Crystal, Symmetry, System, Functional, Remark, Result
Ni2SrGe, #194, "Ni-site Cu, 1 of 16 replaced", DFT-LDA, -, DOS near EF (about ±0.4 eV) 0.611 states/eV per atom
In8Mg3Ca3, #12, "neutral Ca interstitial, relative to the pure elements, supercell of 28 atoms", PET-MAD-S 1.6 (machine-learned potential), -, E_f 1.6 eV
Ti2Ir3Pt3, Pmmm, -, HSE06 hybrid DFT, -, DOS near EF (about ±0.4 eV) 0.360 states/eV per atom
SiGe, #58, "(100)-oriented surface, H-terminated 11.1 Å slab", rMS-RPBEl, doubtful: it includes the strain energy of another functional's geometry, excess energy per unit surface area vs. the bulk and free H2 molecules 0.583 J m-2